Calculated properties

harmonic phonons (r2SCAN+U, with PBEsol+U's Born charges) run on iron tungsten oxide (FeWO4) [P-1], element: O finished: 1D u_rms(O) at 0 K (r2SCAN+U) = 0.0544 Å, 1D u_rms(O) at 298 K (r2SCAN+U) = 0.081 Å